Calculated properties

formula; case; functional; remark; isotropic HFCC of ²⁹Si [MHz]; b(²⁹Si) (A∥ = a + 2b) [MHz]
Si (silicon); complex of a substitutional Sb atom and a native Si interstitial (Sb_Si–Siᵢ), charge 0, spin 1/2, about Cs symmetry, nucleus: Si with 4 Si at 2.33 to 2.36 Å, 5.25 Å from the atom with the most spin, mean of 2 alike; DD-PBE0 on HSE06 geometries; the isotropic part lacks core polarization; -20.3; -1.44